DFT results

(112̄0) rhombohedral In₅As₃Sb₂ surface (space group R3m), thickness t = 8.9 Å by PBE+D3(BJ) => E_vac − E_CBM 3.94 eV
monoclinic YInTe₂Cl₂ (space group Pc), 2D form, 1-layer slab by PBE+D3(BJ) (remark: doubtful) => E_vac − E_CBM 3.83 eV
(112̄0) trigonal ScAlN₂ surface (space group P3m1), thickness t = 10.0 Å by PBEsol => E_vac − E_CBM 2.10 eV
(0001) trigonal SnO₂ surface (space group P3₁21), thickness t = 10.4 Å by PBE0@PBE => E_vac − E_CBM 5.01 eV; vs observed: SnO2 (P42/mnm): electron affinity 4.5 eV
(110) cubic MgO surface (space group Fm3̄m), thickness t = 11.9 Å by PBEsol => E_vac − E_CBM 2.54 eV; vs observed: MgO (Fm-3m): electron affinity 1 eV
SbPbAsO6 (space group P312), (11-20) surface, 10.4 Å film by HSE06@PBE => E_vac − E_CBM 4.11 eV
(101) tetragonal TlInSe₂ surface (space group I4/mcm), thickness t = 5.2 Å by HSE06@PBE => E_vac − E_CBM 3.02 eV
wurtzite AlN (space group P63mc), (11-20) surface, 7.8 Å film by PBE => E_vac − E_CBM 2.79 eV; vs observed: AlN (P63mc): electron affinity 1.9 eV
Ga2SeS, sheet by HSE06@PBE (remark: doubtful) => E_vac − E_CBM 3.26 eV
HfSnS4 (space group C2/m), sheet, 1 layer by LDA => E_vac − E_CBM 6.54 eV
(010) monoclinic Al₄PAsSb₂ surface (space group Cm), thickness t = 6.2 Å by LDA => E_vac − E_CBM 5.02 eV
(112̄0) trigonal In₂GaSbAs₂ surface (space group P3m1), thickness t = 4.4 Å by HSEsol => E_vac − E_CBM 3.59 eV